DFT results

## Be2SnSiP4 (space group I-4), +2% biaxial strain in the (001) plane
r²SCAN results
average volume per atom: 18.7 Å3/atom

## AgAlSiS4 (space group I-4), +0.5% biaxial strain in the (001) plane
M06-HF results
computed min. direct gap: 9.206 eV

## tetragonal Co2NiRu5 (space group I4/mmm, tetragonal)
r2SCAN+rVV10 results
magnetic moment per atom: 0.44 μB per atom

## rhombohedral LiMg3Ge8 (space group R-3m, rhombohedral)
r²SCAN results
ρ: 4.476 g/cc
nearest-neighbor distance averaged over all atoms: 2.617 angstrom
lattice parameter a: 7.854 angstrom
lattice constant c: 13.77 angstrom
average distance from the Li site to its 8 nearest neighbors: 2.830 angstrom